Simulation summary

* tetragonal ordered Sr₂Zn₀.₅Cd₀.₅Si₂OS₆ in P4̄, ε_[100] = +1%, uniaxial: MACE-MPA-0 (machine-learned potential) mean atomic volume 24 Å^3/atom
* RbIn2TiCl6 in R3, +1.5% biaxial strain in the (0001) plane: GGA-PBEsol average DOS within approximately ±0.2 eV of the Fermi level 0.687 states/eV per atom, spin polarization near E_F 100 %, highest spin moment of any atom 0.869 μB, energy difference ΔE with respect to the unstrained lattice 0.969 meV/atom, mean biaxial stress (tension positive) 0.281 GPa